Compound  Case  Method  Remark  ΔBE(Ga 2p) relative to the Ga mean in the defect-free film [eV]
amorphous Ga-Zn oxide (Ga:Zn = 5:1)  Ga atom (with a share of the trapped electrons; neighbours O at 1.90, 1.93 and 2.04 Å; nearest metal Ga at 2.51 Å; 2.11 Å from the defect) at an O vacancy holding one H (charge -1; as H on metal; the missing O was bonded to 3 Ga; nearest metals Ga at 1.6 Å, Ga at 2.1 Å, Ga at 2.2 Å, Zn at 3.2 Å and Ga at 3.6 Å)  r2SCAN ΔSCF  not checked against measurements; a learned potential made the glass; metals trap two of the electrons; without the cell's charged background, about 0.2 eV higher per unit of positive charge  -0.22
a-In-Ga-O (cation ratio In:Ga = 3:1)  Ga atom (with a share of the trapped electrons; neighbours O at 1.88, 1.90 and 1.95 Å; nearest metal In at 2.61 Å; 2.33 Å from the defect) at interstitial H (charge -1; as a hydroxyl; nearest metals Ga at 2.3 Å, In at 2.4 Å, Ga at 2.6 Å, In at 2.6 Å and In at 3.4 Å)  r2SCAN ΔSCF  not checked against measurements; a learned potential made the glass; it may ionize in a larger cell; metals trap two of the electrons, and in HSE06 such forms are almost never as stable as charge +1; without the cell's charged background, about 0.2 eV higher per unit of positive charge  -0.55